triclinic SrOsF6 (space group P-1) by r²SCAN => minimum Os–F interatomic distance 1.90 Å, minimum Sr–F interatomic distance 2.66 Å
orthorhombic ZrVMn (space group Amm2) by r²SCAN => magnetic moment per atom 0.00 μB/atom
monoclinic In2SBr (space group C2/m) by r2SCAN+rVV10 => volume per atom 29.4 Å³/atom
monoclinic NiCu2Sn4 (space group C2/m) by r²SCAN => tin 5p occupation number per atom 2.7, centre of gravity of the occupied Sn 5p states with respect to the Fermi energy -3.65 eV